Simulation summary

Task: estimate the r2SCAN result for Au<sub>5</sub>MgPd<sub>2</sub> (No. 55).
Answer: resistivity times mean free path along worst axis 18.3 ×10⁻¹⁶ Ω m²

Task: estimate the r2SCAN result for Ba<sub>2</sub>In<sub>3</sub>Zn (No. 8).
Answer: mean Bader basin volume (Ba) 29.8 Å³, mean Bader basin volume (Zn) 25.7 Å³ and mean Bader basin volume (In) 33.6 Å³

Task: estimate the r2SCAN result for B<sub>4</sub>BaBi<sub>2</sub>O<sub>10</sub> (No. 14).
Answer: hole mass (at 2° from c) 2.1 m_e, hole mass (along b) 5.1 m_e and hole mass (at 2° from the normal to the bc plane) 9.0 m_e

Task: estimate the r2SCAN shifted to the HSE06 gap result for BaCa2F7 (C2/m).
Answer: refractive index at long wavelengths 2.20, electronic permittivity 4.84, birefringence at long wavelengths 1.324, birefringence at 589 nm 0.202, onset of direct absorption at 1 per μm 1.48 eV and theoretical onset above band gap 0.09 eV

Task: estimate the HSE06 result for C8H20N14Ni (P-1).
Answer: theoretical least direct gap 2.36 eV

Task: estimate the r2SCAN+rVV10 result for BiGeMg<sub>2</sub> (No. 160).
Answer: electrons per atom (filled shells, Ge 4s) 1.7, band centre from the Fermi level (filled shells, Ge 4s) -8.28 eV, electrons per atom (filled shells, Ge 4p) 3.8, band centre from the Fermi level (filled shells, Ge 4p) -2.54 eV, electrons per atom (filled shells, Bi 6s) 1.9 and band centre from the Fermi level (filled shells, Bi 6s) -10.96 eV

Task: estimate the r2SCAN result for Mn<sub>5</sub>TiV<sub>4</sub> (No. 123).
Answer: states at the Fermi level per eV per atom of its element (Ti 3d) 0.45, states at the Fermi level per eV per atom of its element (V 3d) 0.36 and states at the Fermi level per eV per atom of its element (Mn 3d) 0.37

Task: estimate the r2SCAN result for Ca2Pt4CuP3 (P-4m2).
Answer: states at the Fermi level per eV per atom of its element (Ca 3d) 0.26, states at the Fermi level per eV per atom of its element (Pt 5d) 0.39, states at the Fermi level per eV per atom of its element (Cu 3d) 0.13 and states at the Fermi level per eV per atom of its element (P 3p) 0.40

Q: What does r2SCAN give for BaIn<sub>2</sub>Pd<sub>3</sub> (No. 191)?
A: The volume is 22.0 Å³ per atom.

Task: estimate the r2SCAN+U result for AgCl<sub>6</sub>MnNa<sub>2</sub> (No. 1).
Answer: energy of formation -1.47 eV per atom

Q: What does r2SCAN+rVV10 give for HgI<sub>6</sub>Tl<sub>4</sub> (No. 128)?
A: The mean Bader basin volume (Tl) is 30.8 Å³, the mean Bader basin volume (Hg) is 23.9 Å³ and the mean Bader basin volume (I) is 42.8 Å³.

Task: estimate the r2SCAN result for double perovskite Ba<sub>2</sub>MgO<sub>6</sub>U.
Answer: field gradient Vzz (Ba) 0.00 ×10²¹ V/m², field gradient Vzz (Mg) 0.00 ×10²¹ V/m², field gradient Vzz (U) 0.00 ×10²¹ V/m², field gradient Vzz (O) 0.66 ×10²¹ V/m², field gradient's asymmetry (O) 0.00 and quadrupole coupling size (O) 0.406 MHz